Computed values

TaBiV2O10 (space group Pm) | DFT (PBE) | shortest bond length from Bi to its first coordination sphere 2.058 angstrom | maximum first-shell Bi–neighbour separation r_max 2.316 angstrom
Pd3Bi2Se2 (space group C2/m) | DFT (PBEsol) | shortest bond length from Bi to its first coordination sphere 2.769 angstrom | maximum first-shell Bi–neighbour separation r_max 3.057 angstrom